Computed values

Y₂LaGe₆ (#74); r2SCAN; magnetic moment 0.00 μB per atom
Cu₃LiSe₃ (#59); r2SCAN+rVV10; magnetic moment 0.00 μB per atom
In₃Hf₄ (#191); PBE; magnetic moment 0.00 μB per atom
Cr₃CNCl₂ (#160); r2SCAN+rVV10 (remark: the magnetic order is undecided); magnetic moment 0.43 μB per atom
spinel manganese dioxide; r2SCAN+U; magnetic moment 1.00 μB per atom
IrCa₂C₂ (#62); r2SCAN; magnetic moment 0.00 μB per atom
Li₃InCl₆ (lithium indium chloride) (#69); PBEsol; magnetic moment 0.00 μB per atom
AlFeLiSi (#216); r2SCAN; magnetic moment 0.00 μB per atom